DFT results

## HfF<sub>4</sub>(-111) surface, top Hf atom (originally bonded to 6 F) carrying 1 CH3 (the surface has 1 F fewer), 1.78 nm² cell
r2SCAN+rVV10 results
Bader charge of the Hf atom: 2.76 e
total Bader charge of the ligands: -0.52 e
outward displacement of the Hf atom: 0.03 Å
length of the Hf atom's shortest bond to the surface: 2.06 Å
number of the Hf atom's remaining bonds to the surface: 4

## Cl-terminated (-111) surface of monoclinic HfO<sub>2</sub> with 9.2 Cl atoms per nm², top Hf atom (originally bonded to 4 O and 3 Cl) carrying 3 OH (the surface has 3 Cl fewer), 1.31 nm² cell
r2SCAN+rVV10 results
remark: a state may be metastable; includes the strain of a crowded layer
Bader charge of the Hf atom: 2.73 e
total Bader charge of the ligands: -2.02 e
outward displacement of the Hf atom: 0.25 Å
length of the Hf atom's shortest bond to the surface: 2.10 Å
number of the Hf atom's remaining bonds to the surface: 4